First-principles data

formula; system; theory; remark; result
W(110) (clean surface); "reaction MoCl5 → MoCl4* + Cl* at a full inhibitor layer of p-toluidine (bound by toluidine → C7H8N* + ½ H2; 2.0 per nm²), 1.48 nm² supercell, gas pressure 10 Pa"; transition-state theory on optB88-vdW//r2SCAN+rVV10; "not checked against measurements; each molecule is taken to wait as the bound ion; the adsorbed precursor is ionized, so this holds only at about one per cell; the inhibitors move aside, over an unknown barrier; the product can fall back, so it assumes a further step that takes 1 s; with estimated vibrations"; "log10 of the net rate per site in s⁻¹, ignoring competing reactions (250 °C) -18.7; log10 of the net rate per site in s⁻¹, ignoring competing reactions (400 °C) -14.6; log10 of the net rate per site in s⁻¹, ignoring competing reactions (550 °C) -12.1"
Ir(111) (clean surface); reaction SiMe3(NMe2) → SiMe3* + NMe2* (SiMe3(NMe2) = (dimethylamino)trimethylsilane), 1.02 nm² supercell, gas pressure 10 Pa; transition-state theory on optB88-vdW//r2SCAN+rVV10; "r2SCAN+rVV10 missed its lab check on sticking probabilities; a structure isn't fully relaxed; the product can fall back, so it assumes a further step that takes 1 s; with estimated vibrations"; "log10 of the net rate per site in s⁻¹, ignoring competing reactions (150 °C) -2.5; log10 of the net rate per site in s⁻¹, ignoring competing reactions (250 °C) -2.8; log10 of the net rate per site in s⁻¹, ignoring competing reactions (350 °C) -4.6; log10 of the net rate per site in s⁻¹, ignoring competing reactions (450 °C) -6.1"
amorphous SiO2 with 4.1 OH per nm²; "reaction O-H* + AlMe2(OiPr) → O-AlMe2* + iPrOH (AlMe2(OiPr) = isopropoxodimethylaluminium) at a full inhibitor layer of acetic acid (bound by AcOH + OH* → C2H3O2* + H2O; 3.4 per nm²), less one molecule per cell,, 1.45 nm² cell, gas at 10 Pa"; transition-state theory on rev-vdW-DF2//r2SCAN+rVV10; "not checked against measurements; one patch of a glass that a learned potential made; the slab has a lower form; with estimated vibrations"; "log10 of the net rate per site in s⁻¹, ignoring competing reactions (150 °C) 4.4; log10 of the net rate per site in s⁻¹, ignoring competing reactions (250 °C) 4.3; log10 of the net rate per site in s⁻¹, ignoring competing reactions (350 °C) 3.7"
amorphous Al2O3 surface bearing 7.2 OH groups per nm²; "reaction AlMe3 → AlMe2* + Me* (AlMe3 = trimethylaluminium) at a full inhibitor layer of (dimethylamino)trimethylsilane (bound by SiMe3(NMe2) + H* → SiC3H9* + C2H7N; 2.7 per nm²), 1.11 nm² supercell, gas pressure 10 Pa"; transition-state theory on optB88-vdW//r2SCAN+rVV10; "not checked against measurements; a higher saddle may lie on the way; no saddle was found; one patch of a glass that a learned potential made; the product can fall back, so it assumes a further step that takes 1 s; the products lie above the transition state; the slab has a lower form; with estimated vibrations"; "log10 of the net rate per site in s⁻¹, ignoring competing reactions (150 °C) -16.7; log10 of the net rate per site in s⁻¹, ignoring competing reactions (250 °C) -16.5; log10 of the net rate per site in s⁻¹, ignoring competing reactions (350 °C) -16.4"
a-Si3N4 surface bearing 4.3 NH2 groups and 4.3 NH groups per nm²; reaction MoOF4 → MoOF3* + F* (opening one of the surface's Si-N bonds), 1.16 nm² supercell, gas pressure 10 Pa; transition-state theory on HSE06-D3(BJ)//r2SCAN+rVV10; "r2SCAN+rVV10 missed its lab check on sticking probabilities; an electron probably moves on adsorption; its edge-sharing tetrahedra may be unusually reactive; one patch of a glass that a learned potential made; the product can fall back, so it assumes a further step that takes 1 s; the slab has a lower form"; "log10 of the net rate per site in s⁻¹, ignoring competing reactions (150 °C) 1.5; log10 of the net rate per site in s⁻¹, ignoring competing reactions (250 °C) 1.2; log10 of the net rate per site in s⁻¹, ignoring competing reactions (350 °C) 0.2; log10 of the net rate per site in s⁻¹, ignoring competing reactions (450 °C) -1.6"
TiN(100) (clean surface); "reaction Ru(EtCp)2 → C14H17Ru* + H* (by C-H scission, on the surface's metal atoms; Ru(EtCp)2 = bis(ethylcyclopentadienyl)ruthenium) at a full inhibitor layer of 1,3-dimethylimidazol-2-ylidene (bound by IMe → C5H7N2* + ½ H2; 3.4 per nm²), less one molecule per cell,, 1.78 nm² supercell, gas pressure 10 Pa"; transition-state theory on optB88-vdW//r2SCAN+rVV10; "not checked against measurements; a higher saddle may lie on the way; an unconfirmed saddle; assumes that the H is carried off; other bonds change too; with estimated vibrations"; "log10 of the net rate per site in s⁻¹, ignoring competing reactions (150 °C) -9.8; log10 of the net rate per site in s⁻¹, ignoring competing reactions (250 °C) -8.1; log10 of the net rate per site in s⁻¹, ignoring competing reactions (350 °C) -7.0"
Ru(0001) (clean surface); "reaction Hf(OtBu)4 → C16H35HfO4* + H* (by C-H scission; Hf(OtBu)4 = tetrakis(tert-butoxo)hafnium) at a full inhibitor layer of butanethiol (bound by BuSH → C4H9S* + ½ H2; 5.7 per nm²), less one molecule per cell,, 1.57 nm² supercell, gas pressure 10 Pa"; transition-state theory on optB88-vdW//r2SCAN+rVV10; "not checked against measurements; assumes that the H is carried off; with estimated vibrations"; "log10 of the net rate per site in s⁻¹, ignoring competing reactions (150 °C) -16.2; log10 of the net rate per site in s⁻¹, ignoring competing reactions (250 °C) -14.2; log10 of the net rate per site in s⁻¹, ignoring competing reactions (350 °C) -12.8"
amorphous TiO2 with 4.1 OH per nm²; "reaction O-H* + MoO2Cl2 → O-MoO2Cl* + HCl at a full inhibitor layer of (dimethylamino)trimethylsilane (bound by SiMe3(NMe2) + H* → SiC3H9* + C2H7N; 3.4 per nm²), less one molecule per cell,, 1.46 nm² cell, gas at 10 Pa"; transition-state theory on r2SCAN+rVV10; "not checked against measurements; one patch of a glass that a learned potential made; with estimated vibrations"; "log10 of the net rate per site in s⁻¹, ignoring competing reactions (250 °C) 1.7; log10 of the net rate per site in s⁻¹, ignoring competing reactions (400 °C) 1.0; log10 of the net rate per site in s⁻¹, ignoring competing reactions (550 °C) 0.5"
Cu(111) (clean surface); "reaction [C6H4N3]* + Ru(tmm)(CO)3 → [C6H4N3]Ru(tmm)(CO)2* + CO (Ru(tmm)(CO)3 = tricarbonyl(trimethylenemethane)ruthenium) at a full inhibitor layer of benzotriazole (bound by benzotriazole → C6H4N3* + ½ H2; 4.7 per nm²), 1.48 nm² supercell, gas pressure 10 Pa"; transition-state theory on rev-vdW-DF2//r2SCAN+rVV10; "not checked against measurements; from a constrained structure, not a true saddle; the final products' energy is unknown; with estimated vibrations"; "log10 of the net rate per site in s⁻¹, ignoring competing reactions (150 °C) -47.5; log10 of the net rate per site in s⁻¹, ignoring competing reactions (250 °C) -38.6; log10 of the net rate per site in s⁻¹, ignoring competing reactions (350 °C) -32.5"
amorphous HfO2 surface bearing 6.7 OH groups per nm²; "reaction O-H* + HfCp2Me2 → O-Hf(C5H5)2Me* + CH4 (HfCp2Me2 = bis(cyclopentadienyl)dimethylhafnium) at a full inhibitor layer of butanethiol (bound by BuSH + OH* → C4H9S* + H2O; 3.3 per nm²), less one molecule per cell,, 1.19 nm² supercell, gas pressure 10 Pa"; transition-state theory on optB88-vdW//r2SCAN+rVV10; "not checked against measurements; from a constrained structure, not a true saddle; one patch of a glass that a learned potential made; the top may be a constrained point on the way into the layer; with estimated vibrations"; "log10 of the net rate per site in s⁻¹, ignoring competing reactions (150 °C) 3.4; log10 of the net rate per site in s⁻¹, ignoring competing reactions (250 °C) 2.3; log10 of the net rate per site in s⁻¹, ignoring competing reactions (350 °C) 1.5"